DFT results

Q: What does HSEsol give for 1T-SnSe2?
A: The theoretical E_g^dir is 1.467 eV.
As measured, SnSe2 (P-3m1) has a smallest direct gap of 1.62 eV (CdI2 type (C6), direct transition, optical absorption).

Task: estimate the PBEsol result for germanium replacing aluminum in InAlP2 (P-4m2) (1 of 8 replaced) (remark: doubtful).
Answer: total magnetic moment per cell 0.206 μB and maximum spin magnetic moment on a single atom 0.030 μB

Q: What does LDA give for V substituting for W (site 2 of 2) in W2Mo2SSe7 (P3m1) (1 in 6) (remark: doubtful: it includes the strain energy of another functional's geometry)?
A: The ΔE_sub is -0.4 eV.

Task: estimate the MEAM (force field) result for Mn2CoNi (P4/mmm) (remark: doubtful: it relaxed to a cell whose proportions differ from the given one's by over 8%).
Answer: volume 11 A^3/atom

Q: What does PBE give for the (11-20) surface of CdZn4S3Te2 (R3m) (6.2 Å thick layer)?
A: The valence band maximum below the vacuum level is 5.6 eV.

Q: What does PBEsol give for the (11-20) surface of Cd2SSe (R3m) (8.4 Å thick layer)?
A: The mean NN distance is 2.509 Å, the film thickness measured between the outermost atomic centers is 6.979 Å and the shortest interatomic distance is 2.464 Å.

Task: estimate the optB88-vdW result for the (11-20) surface of GaAlB2N4 (P3m1) (5.8 Å thick layer).
Answer: valence band maximum below the vacuum level 5.4 eV

Task: estimate the PBE+D3(BJ) result for an isolated sheet of WSSe (R3m) (4-layer-thick film).
Answer: energy of cleavage 0.7 J m-2

Q: What does PET-OMat-S (machine-learned potential) give for MoSi2C3 (Imm2)?
A: The lowest ω_opt(Γ) (< 0 if imaginary) is 150.3 1/cm.

Task: estimate the HSE06 result for a neutral Pb vacancy in tetragonal PbTiO3 (P4mm) (30-atom cell).
Answer: theoretical maximum gap around the Fermi energy 1.440 eV and theoretical highest occupied to lowest unoccupied eigenvalue gap 1.376 eV

Q: What does HSE06 give for cadmium replacing aluminum in zinc blende AlAs (1 of 27 replaced) (remark: doubtful)?
A: The total magnetic moment per cell is 1 μB.

Task: estimate the HSE06@PBE result for a sheet of β-GaS (P63/mmc) (1 layer).
Answer: EA 3.5 eV

Task: estimate the LDA result for a neutral vacancy on the nitrogen sublattice (site 1 of 6) in HfZrMoN3 (P3m1) (simulation box of 48 atoms).
Answer: N(E) within ~0.4 eV of E_F 0.426 states/eV per atom

Task: estimate the PBE result for W3MoSeS5Te2 (Pm) (remark: doubtful: it includes the strain energy of another functional's geometry).
Answer: mixing enthalpy with respect to Pm W3MoS6Te2 and Pm W3MoSe6Te2 0.478 meV/atom

Task: estimate the PBEsol result for the (11-20) surface of PbCdSSe (R3m) (4.0 Å film).
Answer: surface energy γ 0.2 J m-2

Task: estimate the r²SCAN+D3(BJ) result for a neutral vacancy on the scandium sublattice in ScTaS6 (Pm) (simulation box of 32 atoms).
Answer: total magnetic moment per cell 1.002 μB and maximum spin magnetic moment on a single atom 0.100 μB